Q: What does r2SCAN meta-GGA give for tetragonal lanthanum mercury bismuth oxide (LaHgBiO) (P4/nmm)?
A: The cell volume per atom is 24.2 Å³/atom.

Task: estimate the SevenNet-0 (machine-learned potential) result for rhombohedral RbInC2O6 (R-3).
Answer: elastic stiffness c44 12.23 GPa, VRH Poisson's ratio 0.298, polycrystalline longitudinal sound velocity 4.123 km/s, transverse wave speed cT in a polycrystalline solid 2.212 km/s and Debye temperature from elastic constants 298.8 K

Task: estimate the PBEsol on HSE06 bands with spin–orbit coupling result for trigonal SiP (P-3m1).
Answer: orientation-averaged electron mobility at 300 K 215.6 cm²/(V s), electron mobility perpendicular to the c axis at 300 K 191.5 cm²/(V s) and μn (∥ c, T = 300 K) 264.0 cm²/(V s)

Q: What does HLE17 give for monoclinic Y2C3N6 (C2/m)?
A: The theoretical VBM–CBM gap is 3.14 eV.